Relaxed structures from a DFT study of N on Te's site at the Te core of the 30° Shockley partial in CdTe (F-43m)

They can include metastable forms and reference structures, such as a clean host or a free molecule. Learned potentials proposed many of the starting structures, and made any amorphous part.

The defect in the dipole's cell (Cd288NTe287, charge +1), relaxed in r2SCAN:
576
Lattice="24.8616 -22.7179 1.0841 23.4425 22.7179 -1.3517 0 0 18.5481" pbc="T T T"
Cd 33.197 11.899 -0.657
Cd 17.101 11.749 -0.555
Te 17.134 14.61 -0.55
Te 27.889 7.084 -0.456
Cd 22.432 7.93 -0.451
Cd 30.545 8.067 -0.529
Te 22.464 10.787 -0.488
Te 30.538 10.896 -0.546
Cd 25.137 11.766 -0.486
Te 25.179 14.612 -0.458
Cd 19.827 15.545 -0.47
Cd 27.855 15.59 -0.498
Cd 27.953 4.252 -0.363
Te 19.893 18.398 -0.386
Te 27.919 18.429 -0.413
Cd 22.589 19.364 -0.368
Te 30.876 -0.514 -0.138
Cd 33.487 0.51 -0.139
Cd 31.111 -3.355 0.1
Te 36.63 -4.216 0.201
Cd 36.609 -7.102 0.319
Cd 16.904 0.223 0.446
Cd 12.47 -7.022 0.644
Cd 39.34 -3.391 0.609
Cd 15.093 -2.9 0.704
Te 9.786 -7.995 0.754
Te 12.51 -4.198 0.795
Cd 7.156 -3.311 0.861
Te 39.601 -0.511 0.918
Te 47.606 -0.508 0.856
Cd 44.957 0.461 0.922
Te 7.293 -0.472 0.968
Cd 13.118 0.253 1.073
Cd 4.637 0.493 1.07
Te 4.885 3.322 1.319
Cd 7.597 4.245 1.335
Cd 39.956 4.375 1.326
N 15.104 -0.76 1.403
Te 7.658 7.094 1.43
Te 39.929 7.178 1.412
Te 13.084 3.134 1.463
Cd 10.366 7.985 1.541
Cd 37.238 0.755 1.564
Te 37.254 3.51 1.638
Cd 34.533 8.124 1.632
Cd 13.076 11.775 1.637
Te 15.748 6.989 1.724
Te 34.527 10.936 1.652
Cd 15.756 4.135 1.787
Te 31.896 7.111 1.787
Cd 18.436 7.932 1.81
Te 18.444 10.792 1.766
Te 26.504 10.852 1.831
Cd 21.124 11.747 1.824
Cd 29.175 11.817 1.777
Te 21.161 14.599 1.846
Te 29.189 14.649 1.816
Te 21.254 3.28 1.927
Cd 31.933 4.289 1.867
Te 23.848 7.064 1.871
Cd 26.52 8.016 1.859
Cd 23.843 15.564 1.86
Te 23.908 18.408 1.945
Cd 26.591 19.389 1.91
Te 29.307 3.286 1.962
Cd 23.924 4.23 1.959
Te 19.047 -0.612 2.143
Cd 21.639 0.484 2.129
Te 26.868 -0.497 2.179
Te 34.873 -0.507 2.193
Cd 29.518 0.459 2.166
Cd 24.407 -18.453 2.442
Te 24.398 -4.27 2.377
Te 32.503 -4.271 2.437
Cd 27.064 -3.33 2.366
Te 21.72 -19.426 2.516
Te 24.473 -15.617 2.53
Cd 27.159 -14.664 2.494
Te 27.18 -11.822 2.523
Cd 29.867 -10.89 2.533
Te 21.796 -8.046 2.546
Te 29.858 -8.041 2.492
Cd 24.467 -7.105 2.484
Cd 32.545 -7.133 2.544
Cd 19.131 -3.418 2.469
Cd 35.194 -3.377 2.484
Cd 19.176 -14.618 2.624
Te 35.248 -11.87 2.613
Cd 21.828 -10.874 2.571
Te 16.527 -4.46 2.595
Te 19.144 -11.8 2.666
Te 37.954 -8.067 2.653
Cd 16.459 -7.268 2.681
Cd 13.765 -10.865 2.862
Te 13.756 -8.05 2.94
Cd 40.652 -7.169 2.85
Te 40.708 -4.3 2.927
Cd 43.423 -3.376 3.018
Cd 8.417 -7.099 3.079
Cd 11.089 -3.318 3.108
Te 8.427 -4.273 3.184
Te 11.21 -0.476 3.178
Te 43.604 -0.525 3.23
Cd 40.992 0.508 3.245
Cd 8.564 0.492 3.31
Te 3.298 -0.485 3.382
Cd 0.642 0.47 3.449
Te 15.091 -0.631 3.535
Te 41.186 3.314 3.63
Te 8.937 3.306 3.659
Cd 38.589 8.112 3.747
Cd 11.702 4.113 3.763
Te 11.707 6.984 3.851
Te 35.902 7.209 3.94
Cd 35.857 4.413 3.972
Cd 14.395 7.922 4.039
Te 14.411 10.795 3.966
Cd 33.191 11.881 3.983
Te 17.218 3.164 4.104
Te 19.807 7.03 4.146
Cd 30.543 8.059 4.109
Te 22.476 10.826 4.15
Te 30.531 10.887 4.09
Cd 17.096 11.735 4.08
Te 17.131 14.599 4.084
Cd 27.851 15.593 4.14
Te 33.286 3.316 4.194
Cd 19.86 4.183 4.241
Te 27.886 7.082 4.178
Cd 22.483 7.981 4.191
Cd 25.152 11.784 4.152
Te 25.175 14.625 4.178
Cd 19.823 15.539 4.165
Te 19.889 18.392 4.25
Te 27.889 18.429 4.227
Te 25.299 3.288 4.289
Cd 27.953 4.25 4.273
Cd 22.584 19.362 4.27
Cd 17.64 0.306 4.389
Te 22.882 -0.497 4.502
Te 30.874 -0.512 4.503
Cd 25.531 0.461 4.498
Cd 33.486 0.51 4.5
Cd 28.41 -18.448 4.727
Te 28.428 -4.267 4.701
Cd 31.106 -3.351 4.74
Cd 23.074 -3.326 4.705
Te 25.717 -19.413 4.756
Cd 20.431 -18.438 4.843
Te 28.489 -15.606 4.812
Cd 31.186 -14.677 4.835
Cd 25.835 -10.88 4.841
Te 25.813 -8.041 4.811
Cd 28.491 -7.111 4.803
Te 20.432 -4.3 4.819
Te 36.629 -4.219 4.839
Cd 15.161 -3.279 4.757
Te 20.469 -15.609 4.938
Cd 23.152 -14.657 4.855
Te 23.155 -11.824 4.892
Te 31.216 -11.826 4.855
Cd 33.915 -10.922 4.933
Te 33.921 -8.053 4.873
Cd 20.466 -7.122 4.883
Cd 17.818 -10.894 5.018
Te 17.802 -8.078 5.028
Cd 36.606 -7.106 4.956
Te 15.126 -11.793 5.165
Cd 39.341 -3.392 5.248
Cd 12.444 -7.037 5.271
Te 9.769 -8.016 5.385
Te 12.499 -4.219 5.359
Cd 7.119 -3.308 5.516
Te 47.601 -0.509 5.493
Te 7.248 -0.474 5.628
Te 39.604 -0.512 5.56
Cd 44.953 0.466 5.559
Cd 4.606 0.495 5.721
Cd 12.072 0.461 5.66
Te 4.882 3.324 5.955
Cd 7.6 4.247 5.988
Cd 39.954 4.371 5.967
Te 13.077 3.113 6.071
Te 7.664 7.093 6.068
Te 39.929 7.174 6.053
Cd 37.238 0.749 6.207
Cd 10.391 7.932 6.191
Te 37.253 3.506 6.279
Cd 34.538 8.13 6.268
Te 34.54 10.942 6.289
Cd 13.073 11.773 6.271
Cd 15.835 4.024 6.413
Te 15.742 6.916 6.356
Te 31.901 7.113 6.425
Te 18.435 10.787 6.406
Cd 29.176 11.818 6.413
Te 29.186 14.648 6.45
Cd 31.934 4.291 6.505
Te 23.861 7.063 6.511
Cd 18.409 7.924 6.453
Cd 26.529 8.016 6.498
Te 26.507 10.852 6.468
Cd 21.116 11.747 6.466
Te 21.156 14.599 6.485
Cd 23.838 15.563 6.501
Te 21.268 3.282 6.57
Te 29.307 3.289 6.601
Cd 23.935 4.224 6.603
Te 23.898 18.408 6.586
Cd 26.58 19.387 6.559
Te 18.826 -0.496 6.835
Te 26.874 -0.496 6.832
Te 34.869 -0.508 6.834
Cd 21.477 0.451 6.782
Cd 29.522 0.464 6.811
Te 24.403 -4.263 7.044
Cd 27.069 -3.33 7.019
Cd 24.399 -18.448 7.079
Cd 27.154 -14.659 7.132
Te 29.853 -8.037 7.13
Cd 24.467 -7.099 7.133
Te 32.498 -4.267 7.076
Cd 35.191 -3.378 7.121
Cd 19.006 -3.323 7.079
Te 21.713 -19.421 7.158
Te 24.468 -15.612 7.171
Te 35.258 -11.909 7.248
Te 27.174 -11.817 7.162
Cd 21.833 -10.871 7.223
Cd 29.861 -10.886 7.166
Te 21.798 -8.044 7.215
Cd 32.541 -7.129 7.177
Te 16.347 -4.232 7.196
Cd 19.179 -14.631 7.276
Te 19.155 -11.813 7.336
Te 37.955 -8.071 7.287
Cd 16.423 -7.044 7.299
Cd 13.778 -10.841 7.491
Cd 40.654 -7.171 7.485
Te 13.767 -8.025 7.563
Te 40.712 -4.302 7.563
Cd 8.412 -7.094 7.71
Cd 43.427 -3.377 7.657
Cd 11.103 -3.238 7.663
Te 8.447 -4.274 7.802
Te 43.612 -0.525 7.872
Cd 40.999 0.51 7.886
Te 3.28 -0.487 8.035
Cd 8.606 0.425 7.964
Te 11.22 -0.483 8.092
Cd 0.627 0.468 8.091
Te 8.94 3.273 8.291
Te 41.189 3.317 8.271
Cd 11.724 3.999 8.428
Cd 38.589 8.124 8.382
Te 11.722 6.914 8.5
Cd 35.855 4.416 8.61
Te 35.902 7.213 8.578
Te 14.412 10.788 8.594
Cd 33.183 11.865 8.617
Cd 14.391 7.912 8.654
Cd 30.542 8.052 8.748
Te 30.524 10.879 8.728
Cd 17.093 11.742 8.717
Te 17.133 14.605 8.723
Te 17.217 3.211 8.796
Te 33.283 3.317 8.833
Te 19.815 7.044 8.778
Te 27.887 7.078 8.819
Cd 22.491 7.99 8.822
Te 22.483 10.835 8.786
Cd 25.159 11.79 8.788
Te 25.18 14.63 8.815
Cd 19.825 15.544 8.806
Cd 27.856 15.599 8.775
Te 14.869 -0.569 8.865
Te 25.298 3.287 8.937
Cd 19.874 4.196 8.874
Cd 27.952 4.246 8.914
Te 19.895 18.398 8.891
Te 27.908 18.434 8.862
Cd 22.592 19.364 8.918
Te 22.838 -0.484 9.127
Cd 25.496 0.457 9.13
Cd 33.479 0.51 9.142
Te 30.865 -0.511 9.151
Cd 17.448 0.359 9.219
Cd 23.013 -3.313 9.339
Te 25.713 -19.415 9.388
Cd 28.404 -18.448 9.356
Te 28.49 -15.606 9.442
Cd 28.488 -7.111 9.447
Te 28.425 -4.266 9.353
Te 20.349 -4.248 9.419
Cd 31.104 -3.35 9.383
Cd 20.432 -18.43 9.491
Cd 23.153 -14.652 9.5
Cd 31.183 -14.668 9.461
Te 23.154 -11.817 9.546
Te 31.219 -11.819 9.482
Cd 25.835 -10.875 9.486
Cd 33.919 -10.914 9.545
Te 25.808 -8.036 9.461
Te 33.925 -8.049 9.499
Cd 20.428 -7.075 9.518
Te 36.632 -4.22 9.473
Te 20.468 -15.6 9.597
Cd 17.8 -10.832 9.643
Te 17.755 -8.01 9.629
Cd 36.612 -7.107 9.591
Cd 15.064 -3.246 9.598
Te 15.123 -11.78 9.798
Cd 12.421 -7.072 9.895
Cd 39.343 -3.394 9.882
Te 9.747 -8.036 10.018
Te 12.414 -4.268 9.969
Cd 7.145 -3.304 10.135
Te 39.602 -0.512 10.192
Te 47.619 -0.508 10.153
Cd 44.967 0.456 10.203
Te 7.228 -0.468 10.288
Cd 4.591 0.497 10.368
Te 4.878 3.328 10.585
Cd 7.591 4.261 10.584
Cd 39.958 4.389 10.604
Te 7.661 7.107 10.693
Te 39.929 7.194 10.692
Cd 37.242 0.762 10.839
Te 13.128 3.185 10.818
Cd 10.38 7.974 10.771
Te 37.257 3.518 10.915
Cd 34.534 8.125 10.908
Te 34.533 10.937 10.927
Cd 13.084 11.768 10.904
Te 15.772 7.024 10.999
Te 18.454 10.826 11.044
Cd 13.583 0.324 11.148
Cd 15.794 4.164 11.059
Cd 31.926 4.285 11.146
Te 23.86 7.07 11.148
Te 31.897 7.108 11.066
Cd 18.452 7.97 11.09
Cd 26.529 8.021 11.137
Te 26.51 10.857 11.106
Cd 21.137 11.768 11.104
Cd 29.179 11.824 11.051
Te 21.172 14.618 11.124
Te 29.192 14.656 11.087
Cd 23.856 15.576 11.142
Te 21.264 3.289 11.214
Te 29.298 3.284 11.245
Cd 23.928 4.232 11.244
Te 23.928 18.419 11.227
Cd 26.616 19.396 11.201
Te 18.861 -0.479 11.548
Te 26.827 -0.492 11.48
Te 34.878 -0.505 11.466
Cd 21.509 0.458 11.452
Cd 29.484 0.456 11.45
Cd 24.409 -18.457 11.718
Te 32.508 -4.271 11.709
Te 24.358 -4.249 11.677
Cd 19.008 -3.302 11.747
Cd 27.034 -3.326 11.653
Te 21.724 -19.431 11.792
Te 24.481 -15.621 11.803
Cd 27.166 -14.667 11.77
Te 27.188 -11.826 11.794
Cd 29.873 -10.893 11.803
Te 29.864 -8.044 11.762
Cd 24.441 -7.085 11.771
Cd 32.551 -7.134 11.81
Cd 35.197 -3.376 11.755
Cd 19.166 -14.572 11.915
Te 35.257 -11.878 11.869
Cd 21.812 -10.837 11.859
Te 37.959 -8.072 11.924
Te 21.761 -8.006 11.851
Te 16.362 -4.268 11.915
Te 19.123 -11.748 11.98
Cd 16.431 -7.082 11.972
Cd 13.77 -10.849 12.129
Cd 40.656 -7.17 12.124
Te 13.761 -8.035 12.193
Te 40.711 -4.301 12.2
Cd 8.418 -7.085 12.343
Cd 43.426 -3.377 12.295
Cd 11.13 -3.277 12.313
Te 8.457 -4.261 12.439
Te 11.199 -0.459 12.548
Te 43.605 -0.526 12.507
Cd 40.994 0.512 12.516
Cd 8.578 0.543 12.569
Te 3.329 -0.48 12.717
Cd 0.667 0.464 12.749
Te 41.189 3.318 12.903
Te 8.944 3.351 12.912
Cd 11.697 4.211 13.033
Cd 38.593 8.142 13.024
Te 11.705 7.064 13.125
Cd 35.859 4.426 13.247
Te 35.907 7.223 13.218
Te 14.42 10.814 13.243
Cd 14.413 7.941 13.316
Cd 33.181 11.865 13.255
Te 17.211 3.257 13.423
Te 19.82 7.063 13.424
Cd 30.534 8.051 13.386
Te 22.49 10.842 13.426
Te 30.522 10.879 13.367
Cd 17.105 11.749 13.364
Cd 25.167 11.799 13.427
Te 17.138 14.611 13.364
Cd 19.831 15.545 13.445
Cd 27.877 15.613 13.417
Te 33.289 3.321 13.469
Cd 19.872 4.219 13.514
Te 27.878 7.074 13.46
Cd 22.498 7.998 13.464
Te 25.199 14.64 13.456
Te 19.897 18.398 13.528
Te 27.953 18.451 13.507
Cd 22.594 19.362 13.549
Te 25.279 3.283 13.582
Cd 27.936 4.24 13.556
Te 14.948 -0.504 13.654
Te 22.774 -0.475 13.841
Te 30.877 -0.514 13.767
Cd 25.444 0.45 13.792
Cd 33.487 0.514 13.769
Cd 17.574 0.449 13.928
Te 25.727 -19.416 14.03
Cd 28.42 -18.453 14
Te 28.43 -4.272 13.966
Cd 31.107 -3.354 14.01
Cd 22.991 -3.303 13.99
Cd 20.434 -18.436 14.114
Te 28.5 -15.611 14.085
Cd 23.159 -14.658 14.124
Cd 31.195 -14.677 14.105
Te 31.223 -11.826 14.124
Cd 25.842 -10.882 14.11
Te 25.817 -8.044 14.073
Te 33.927 -8.05 14.138
Cd 28.495 -7.115 14.072
Te 20.317 -4.22 14.103
Te 36.633 -4.218 14.11
Te 20.474 -15.607 14.203
Te 23.162 -11.825 14.152
Cd 33.921 -10.918 14.185
Cd 20.403 -7.051 14.173
Cd 36.612 -7.105 14.224
Cd 17.784 -10.763 14.31
Cd 15.053 -3.261 14.255
Te 15.123 -11.76 14.445
Te 17.715 -7.933 14.358
Cd 12.423 -7.096 14.524
Cd 39.342 -3.391 14.519
Te 12.421 -4.281 14.616
Te 9.745 -8.033 14.656
Cd 7.194 -3.278 14.782
Te 39.601 -0.51 14.827
Te 47.603 -0.51 14.778
Cd 44.955 0.465 14.833
Cd 12.596 0.424 14.919
Te 7.398 -0.444 14.973
Cd 4.722 0.479 15.033
Te 4.899 3.32 15.23
Cd 7.606 4.252 15.245
Cd 39.955 4.378 15.237
Te 7.664 7.101 15.347
Te 39.929 7.182 15.324
Te 13.006 3.239 15.378
Cd 37.237 0.755 15.473
Te 37.255 3.511 15.55
Cd 10.371 7.991 15.452
Cd 34.541 8.146 15.545
Cd 13.077 11.789 15.544
Te 15.745 6.942 15.648
Te 34.547 10.96 15.566
Cd 15.739 4.05 15.705
Te 31.905 7.12 15.7
Cd 18.418 7.923 15.742
Te 18.443 10.787 15.687
Te 26.508 10.851 15.745
Cd 21.123 11.747 15.744
Cd 29.177 11.826 15.692
Te 29.208 14.661 15.729
Cd 31.935 4.297 15.779
Te 23.844 7.047 15.791
Cd 26.513 8.012 15.777
Te 21.165 14.6 15.762
Cd 23.848 15.564 15.776
Cd 26.604 19.385 15.825
Te 21.22 3.257 15.857
Te 29.31 3.289 15.875
Cd 23.893 4.205 15.891
Te 23.919 18.409 15.86
Te 26.881 -0.504 16.077
Te 34.872 -0.507 16.101
Cd 21.311 0.417 16.148
Cd 29.527 0.463 16.071
Te 24.395 -4.271 16.281
Te 32.504 -4.271 16.342
Cd 27.061 -3.337 16.277
Te 21.721 -19.423 16.425
Cd 24.409 -18.454 16.351
Te 24.477 -15.618 16.437
Cd 27.163 -14.664 16.403
Te 27.184 -11.823 16.429
Cd 29.871 -10.891 16.438
Te 21.797 -8.046 16.446
Te 29.861 -8.043 16.397
Cd 24.466 -7.104 16.39
Cd 32.548 -7.133 16.446
Cd 35.195 -3.377 16.391
Cd 18.937 -3.223 16.393
Te 18.617 -0.416 16.417
Cd 19.178 -14.623 16.53
Te 35.252 -11.862 16.522
Cd 21.836 -10.871 16.477
Te 19.154 -11.804 16.567
Te 37.957 -8.057 16.563
Cd 16.369 -6.863 16.682
Te 16.236 -4.021 16.742
Cd 13.785 -10.813 16.777
Te 13.762 -7.99 16.849
Cd 40.656 -7.163 16.761
Te 40.711 -4.295 16.837
Cd 43.426 -3.373 16.929
Cd 8.437 -7.075 16.993
Cd 11.207 -3.327 17.004
Te 8.508 -4.244 17.09
Te 43.604 -0.523 17.141
Cd 40.992 0.51 17.154
Te 3.305 -0.489 17.302
Te 11.503 -0.506 17.33
Cd 8.815 0.478 17.303
Cd 0.649 0.472 17.362
Te 41.188 3.315 17.539
Te 8.963 3.313 17.569
Cd 11.703 4.158 17.722
Cd 38.588 8.121 17.656
Te 11.707 7.024 17.779
Cd 35.857 4.417 17.881
Te 35.902 7.214 17.851
Cd 14.399 7.947 17.933
Te 14.414 10.815 17.874
Te 17.057 3.011 18.09
Te 33.286 3.317 18.104
Te 19.763 6.93 18.058
Te 25.3 3.285 18.206
Cd 19.738 4.047 18.15
Te 22.891 -0.512 18.358
Cd 25.536 0.456 18.378
Cd 28.419 -18.452 18.632
Te 20.386 -4.296 18.631
Te 28.434 -4.272 18.607
Cd 23.034 -3.341 18.597
Te 25.724 -19.412 18.665
Te 28.492 -15.609 18.721
Cd 31.184 -14.671 18.745
Cd 25.841 -10.883 18.749
Te 25.818 -8.044 18.713
Cd 28.496 -7.116 18.712
Cd 20.434 -18.438 18.754
Te 20.472 -15.61 18.844
Cd 23.157 -14.661 18.762
Te 23.162 -11.827 18.796
Te 31.217 -11.821 18.764
Cd 33.912 -10.905 18.833
Te 33.921 -8.041 18.78
Cd 20.454 -7.113 18.77
Cd 17.808 -10.874 18.885
Te 17.781 -8.054 18.859
Te 15.122 -11.783 19.075
